- 4H-SiC, Al replacing Si neighboring Mg replacing Si, 4H polytype, charge 0, spin 3/2, on the hexagonal site of Si and the quasi-cubic site of Si, about Cs symmetry, nucleus: Si with 4 C at 1.86 to 1.89 Å, 3.69 Å from the atom with the most spin, mean of 2 alike: PBEsol on HSE06 geometries (remark: the isotropic part lacks core polarization) ²⁹Si a_iso 5.47 MHz, ²⁹Si anisotropic HFCC A_aniso (A∥ = A_iso + 2A_aniso) -0.44 MHz